First-principles data

the beta1-UK2F6(10-10) surface (slab thickness = 11.3 Å) was studied in DFT (r2SCAN), where its γ_surf equals 0.4 J/m2.

Within r2SCAN+SOC, the AlRh2Ta(110) surface (#123) (slab thickness = 8.1 Å) is found to have a γ_surf of 2.6 J/m2.

the Ga5VTi4(110) surface (#123) (slab thickness = 7.7 Å) was studied in SevenNet-0 (machine-learned potential), where its γ_surf equals 1.5 J/m2.

Within hybrid DFT (HSE06), the CuPd2Fe(100) surface (#139) (slab thickness = 3.9 Å) (remark: doubtful: it includes the strain energy of another functional's geometry) is found to have a γ_surf of 1.6 J/m2.

the Hg2AgBSe4(100) surface (#82) (slab thickness = 8.6 Å) was studied in hybrid DFT (HSE06) (remark: doubtful: it includes the strain energy of another functional's geometry), where its γ_surf equals 0.3 J/m2.

The (100) surface of KLi2SbSe4 (I-42m) (10.5 Å film) was studied in DFT (r2SCAN), where its γ_surf equals 0.3 J/m2.

Within DFT (r2SCAN), the (100) surface of Ga4AlN3P2 (C2) (15.4 Å film) (remark: doubtful: it includes the strain energy of another functional's geometry) is found to have a γ_surf of 2.1 J/m2.

the Nb2TiGe6(001) surface (#21) (slab thickness = 6.8 Å) was studied in hybrid DFT (HSE06) (remark: doubtful: it includes the strain energy of another functional's geometry), where its γ_surf equals 2.1 J/m2.

Within PET-OMat-S (machine-learned potential), the Cr2W3V3(010) surface (#71) (slab thickness = 10.7 Å) is found to have a γ_surf of 3.0 J/m2.

Within hybrid DFT (HSE06), the Zr3Te(110) surface (#123) (slab thickness = 10.5 Å) (remark: doubtful: it includes the strain energy of another functional's geometry) is found to have a γ_surf of 1.4 J/m2.

Within MEAM (force field), the Co3Ti(0001) surface (#194) (slab thickness = 18.5 Å) is found to have a γ_surf of 2.4 J/m2.

the VCsCl6(010) surface (#12) (slab thickness = 13.8 Å) was studied in hybrid DFT (HSE06), where its γ_surf equals 0.0 J/m2.

the Zr6B2CS3(100) surface (#12) (slab thickness = 7.5 Å) was studied in r2SCAN+SOC (remark: doubtful: it includes the strain energy of another functional's geometry), where its γ_surf equals 1.3 J/m2.

Within PET-OMat-S (machine-learned potential), the (100) surface of Hf3Te (I-4) (11.1 Å film) is found to have a γ_surf of 1.4 J/m2.

the AlZn2AgSe4(100) surface (#121) (slab thickness = 11.5 Å) was studied in DFT (PBEsol), where its γ_surf equals 0.6 J/m2.

Within DFT (r2SCAN), the MnWTa2(110) surface (#123) (slab thickness = 11.0 Å) (remark: doubtful: a missing or small moment may come from starting with too little spin, or none) is found to have a γ_surf of 3.1 J/m2.